Calculated properties

* intermediate in aqueous HF2⁻ etching of the Si-N bond of Si(NH2)3-NH2, a silicon nitride cluster model, 6 further explicit waters, etchant at 1 mol/L, associative path; at this point: adduct: ωB97M-V/SMD//B3LYP-D4 Si-N Wiberg bond order (bond to the leaving group) 0.41, intrinsic atomic orbital charge on the central Si 1.77 e, intrinsic atomic orbital charge on the leaving N -0.78 e, Si-F Wiberg bond order (new bond) 0.48
* the fifth transition state in the aqueous cleavage of the Si-N bond of Si(OSiH3)(NH2)2-NHSiH3 (a cluster model of silicon oxynitride) by HF with H3PO4, 3 further explicit waters, etchant at 1 mol/L, its parts already together, associative path; at this point: Si-N breaks: ωB97M-V/SMD//B3LYP-D4 Si-N Wiberg bond order (bond to the leaving group) 0.05, intrinsic atomic orbital charge on the central Si 1.90 e, intrinsic atomic orbital charge on the leaving N -1.03 e
* the first transition state in the aqueous cleavage of the Si-N bond of Si(OSiH3)3-NHSiH3 (a cluster model of silicon oxynitride) by H2F3⁻, 3 further explicit waters, etchant at 1 mol/L, associative path; at this point: Si-F forms and 2 H transfers: ωB97M-V/SMD//B3LYP-D4 Si-N Wiberg bond order (bond to the leaving group) 0.80, intrinsic atomic orbital charge on the central Si 1.85 e, intrinsic atomic orbital charge on the leaving N -1.18 e, Si-F Wiberg bond order (forming bond) 0.15
* the third transition state in the aqueous cleavage of the Si-N bond of Si(OH)F2-NHSiH3 (a cluster model of silicon nitride) by HO2⁻ (keeping its O-O bond), 3 further explicit waters, etchant at 1 mol/L, associative path; at this point: H transfer: ωB97M-V/SMD//B3LYP-D4 Si-N Wiberg bond order (bond to the leaving group) 0.37, intrinsic atomic orbital charge on the central Si 1.92 e, intrinsic atomic orbital charge on the leaving N -0.94 e
* fifth transition state in the aqueous cleavage of the Si-N bond of SiF3-NHSiF3 (a cluster model of silicon nitride) by HF2⁻, 3 further explicit waters, etchant at 1 mol/L, associative path; at this point: H transfer: ωB97M-V/SMD//B3LYP-D4 Si-N Wiberg bond order (bond to the leaving group) 0.36, intrinsic atomic orbital charge on the central Si 1.99 e, intrinsic atomic orbital charge on the leaving N -1.00 e
* first transition state for Si-N bond cleavage in the silicon nitride cluster model Si(NH2)2(OH)-NHSiH3 by HF in water, 4 further explicit waters, etchant at 1 mol/L, associative path; at this point: Si-F forms: ωB97M-V/SMD//B3LYP-D4 Si-N Wiberg bond order (bond to the leaving group) 0.80, intrinsic atomic orbital charge on the central Si 1.81 e, intrinsic atomic orbital charge on the leaving N -1.19 e, Si-F Wiberg bond order (forming bond) 0.14
* the second transition state in the aqueous cleavage of the Si-N bond of Si(OH)3-NHSiH3 (a cluster model of silicon nitride) by water, 4 further explicit waters, in pure water, associative path; at this point: H transfer: ωB97M-V/SMD//B3LYP-D4 Si-N Wiberg bond order (bond to the leaving group) 0.41, intrinsic atomic orbital charge on the central Si 1.83 e, intrinsic atomic orbital charge on the leaving N -0.94 e
* third intermediate in the aqueous cleavage of the Si-N bond of Si(NHSiH3)2(NH2)-NHSiH3 (a cluster model of silicon nitride) by HF with HCl, 3 further explicit waters, etchant at 1 mol/L, its parts already together, associative path; at this point: adduct: ωB97M-V/SMD//B3LYP-D4 Si-N Wiberg bond order (bond to the leaving group) 0.54, intrinsic atomic orbital charge on the central Si 1.76 e, intrinsic atomic orbital charge on the leaving N -0.97 e, Si-F Wiberg bond order (new bond) 0.45
* the second transition state in the aqueous cleavage of the Si-N bond of Si(NH2)2(OH)-N(SiH3)2 (a cluster model of silicon nitride) by OH⁻ with N(CH3)4⁺, 3 further explicit waters, etchant at 1 mol/L, its parts already together, associative path; at this point: Si-N breaks and H transfer: ωB97M-V/SMD//B3LYP-D4 Si-N Wiberg bond order (bond to the leaving group) 0.23, intrinsic atomic orbital charge on the central Si 1.78 e, intrinsic atomic orbital charge on the leaving N -1.36 e
* fifth transition state in the aqueous cleavage of the Si-N bond of Si(NH2)(OH)2-NHSiH3 (a cluster model of silicon nitride) by water (helped by NH3), 3 further explicit waters, etchant at 1 mol/L, associative path; at this point: Si-N breaks: ωB97M-V/SMD//B3LYP-D4 Si-N Wiberg bond order (bond to the leaving group) 0.23, intrinsic atomic orbital charge on the central Si 1.82 e, intrinsic atomic orbital charge on the leaving N -0.96 e
* second intermediate in the aqueous cleavage of the Si-N bond of Si(OSi(OH)3)(OH)2-NHSiH3 (a cluster model of nitride with silica on it) by HO2⁻ (keeping its O-O bond), 3 further explicit waters, etchant at 1 mol/L, associative path; at this point: adduct: ωB97M-V/SMD//B3LYP-D4 Si-N Wiberg bond order (bond to the leaving group) 0.40, intrinsic atomic orbital charge on the central Si 1.85 e, intrinsic atomic orbital charge on the leaving N -0.94 e
* first intermediate in the aqueous cleavage of the Si-N bond of SiF3-NHSiH3 (a cluster model of silicon nitride) by F⁻, 6 further explicit waters, etchant at 1 mol/L, associative path; at this point: adduct: ωB97M-V/SMD//B3LYP-D4 Si-N Wiberg bond order (bond to the leaving group) 0.75, intrinsic atomic orbital charge on the central Si 2.00 e, intrinsic atomic orbital charge on the leaving N -1.19 e
* second intermediate that forms as the H2PO4⁻ ion splits the Si–N bond of an aqueous Si(OH)2F-NHSiH3 cluster used to model Si3N4, 3 further explicit waters, etchant at 1 mol/L, associative path; at this point: adduct: ωB97M-V/SMD//B3LYP-D4 Si-N Wiberg bond order (bond to the leaving group) 0.40, intrinsic atomic orbital charge on the central Si 1.90 e, intrinsic atomic orbital charge on the leaving N -0.95 e
* second transition state for cleavage of the Si-N bond in the silicon nitride cluster model Si(OH)F2-NHSiH3 by aqueous H2F3⁻, 3 further explicit waters, etchant at 1 mol/L, associative path; at this point: 2 H transfers: ωB97M-V/SMD//B3LYP-D4 Si-N Wiberg bond order (bond to the leaving group) 0.61, intrinsic atomic orbital charge on the central Si 1.97 e, intrinsic atomic orbital charge on the leaving N -1.08 e
* third transition state in the aqueous cleavage of the Si-N bond of Si(CH3)(NH2)2-NHSiH3 (a cluster model of SiCN) by HO2⁻ (keeping its O-O bond), 3 further explicit waters, etchant at 1 mol/L, associative path; at this point: Si-N breaks: ωB97M-V/SMD//B3LYP-D4 Si-N Wiberg bond order (bond to the leaving group) 0.17, intrinsic atomic orbital charge on the central Si 1.68 e, intrinsic atomic orbital charge on the leaving N -1.00 e